Q: What does PET-OMat-S (machine-learned potential) give for MnCo₄Al₅ (P4/mmm, no. 123)?
A: The bulk modulus is 164 GPa.

Task: estimate the GGA-PBEsol result for In₂GaAl₂Sb₅ (I4̄m2, no. 119) (remark: doubtful: the gap is so narrow that the bands may be inverted).
Answer: mean electron mass 0.02 electron masses

Task: estimate the BEEF-vdW result for Ti3Sn (Cmcm) (+1.12% shear strain between [100] and [010]).
Answer: density of states within about 0.2 eV of the Fermi level 0.990 states/eV per atom

Q: What does r2SCAN+D3(BJ)-ATM give for Na2Li4UO6 (P-3m1)?
A: The hole mass (harmonic mean over directions) is 3.135 m_e.

Q: What does GGA-PBEsol give for La2NiO4 (I4/mmm) (-1% biaxial strain in the (001) plane)?
A: The net moment is 0.1 μB per atom.

Q: What does GGA-PBEsol give for alpha-Mg2V2O7 (P21/c) (-1% uniaxial strain along [010])?
A: The energy relative to the unstrained cell is 0.493 meV/atom and the uniaxial stress, positive in tension is -1.344 GPa.

Q: What does HSE06 hybrid DFT give for Ti₂NbMoSe₈ (Cm, no. 8) (+1.5% isotropic strain within the (100) plane)?
A: The net moment is 0.1 μB per atom.

Task: estimate the r2SCAN meta-GGA result for KTlCdSnTe4 (I222).
Answer: transverse speed of sound in a polycrystal 1.431 km/s and elastic Debye temperature 145.5 K

Task: estimate the GGA-PBEsol result for HfTi₃Si₂Ge₂ (Pm, no. 6) (uniaxially strained by +0.5% along [001]).
Answer: volume 16 Å³ per atom

Task: estimate the MACE-MPA-0 (machine-learned potential) result for TiMnCo6 (P4/mmm).
Answer: volume 12 Å³ per atom

Q: What does DFT-LDA give for cubic GaSb (-1.6% isotropic strain within the (001) plane)?
A: The energy relative to the unstrained cell is 4.122 meV/atom and the mean in-plane stress, positive in tension is -1.516 GPa.

Task: estimate the GGA-PBEsol result for CsAuMnTe₂ (Cmme, no. 67) (parallel spins).
Answer: largest spin moment on one atom 4.190 μB

Q: What does GGA-PBEsol give for Ba3ZnS4 (R-3c)?
A: The bulk modulus is 45 GPa.

Task: estimate the GAM result for Ta₂WS₄Te₂ (P3m1, no. 156).
Answer: density of states within about 0.2 eV of the Fermi level 0.753 states/eV per atom

Q: What does GGA-PBEsol give for Hf₄InAl (Cmmm, no. 65)?
A: The density of states within about 0.2 eV of the Fermi level is 0.437 states/eV per atom.

Task: estimate the HSE06 hybrid DFT result for IrSe₂ (P4₂/mnm, no. 136).
Answer: density of states within about 0.2 eV of the Fermi level 0.905 states/eV per atom

Q: What does GGA-PBEsol give for In₂GaAlS₄ (I4̄, no. 82)?
A: The hole mass (harmonic mean over directions) is 0.477 m_e.

Q: What does HISS give for TaVZr₂Se₈ (P1̄, no. 2)?
A: The largest spin moment on one atom is 1.946 μB.

Task: estimate the optB88-vdW result for Ta₄FeIr₃ (I4/mmm, no. 139).
Answer: density of states within about 0.2 eV of the Fermi level 0.895 states/eV per atom

Task: estimate the r2SCAN meta-GGA result for CoGe₂ (C2/m, no. 12) ((001) plane strained biaxially by +3%, remaining dimensions unchanged).
Answer: density of states within about 0.2 eV of the Fermi level 0.525 states/eV per atom, energy relative to the unstrained cell 24.00 meV/atom and mean in-plane stress, positive in tension 8.227 GPa

Task: estimate the HSE06 hybrid DFT result for Hf₄NbMoSe₆Te₆ (P1, no. 1).
Answer: calculated band gap 0.0 eV

Task: estimate the GGA-PBEsol result for Nb₃Mo₅ (Imm2, no. 44).
Answer: volume 16 Å³ per atom

Task: estimate the GGA-PBEsol result for Nb₂VW (P4/mmm, no. 123).
Answer: lowest optical phonon at the zone centre (negative if imaginary) 127.9 cm⁻¹

Task: estimate the MACE-MPA-0 (machine-learned potential) result for Cs₃K₂AgSb₂ (R3̄m, no. 166) (-3.6% isotropic strain within the (101̄0) plane).
Answer: energy relative to the unstrained cell 13.21 meV/atom and mean in-plane stress, positive in tension -1.435 GPa

Q: What does HSE12 give for Ba₂LaNbO₆ (C2/m, no. 12) (strained +4.5% in shear between [010] and [100])?
A: The calculated smallest direct gap is 5.170 eV.

Task: estimate the r2SCAN meta-GGA result for LaScAl2O6 (Imm2) (+0.8% biaxial strain in the (001) plane).
Answer: lattice constant a 5.342 Å, lattice constant b 7.473 Å, lattice constant c 5.202 Å, density 5.337 g/cm³, mean distance to the nearest neighbour 1.968 Å and shortest distance from Sc to its first shell of neighbours 2.147 Å

Task: estimate the HSE06 hybrid DFT result for GdPdAl (Pnma, no. 62).
Answer: net moment 2.4 μB per atom

Task: estimate the HSE06 hybrid DFT result for Ta₅Re₃ (P4/mmm, no. 123).
Answer: calculated band gap 0.0 eV

Q: What does r2SCAN meta-GGA give for Fe₄Ni₂AlGa (P4̄m2, no. 115)?
A: The energy of formation is -0.2 eV per atom.

Task: estimate the SevenNet-l3i5 (machine-learned potential) result for Pd₈Ag (I4/mmm, no. 139).
Answer: elastic constant C44 71.42 GPa, Poisson's ratio (Hill average) 0.365, longitudinal speed of sound in a polycrystal 4.433 km/s, transverse speed of sound in a polycrystal 2.043 km/s and elastic Debye temperature 273.4 K

Task: estimate the LDA+SOC result for FeB₂ (P6/mmm, no. 191).
Answer: net moment 0.2 μB per atom

Q: What does SevenNet-0 (machine-learned potential) give for BaMgAg2Ta2O8 (P-3) (remark: without LO-TO splitting)?
A: The top optical phonon is 852 cm⁻¹.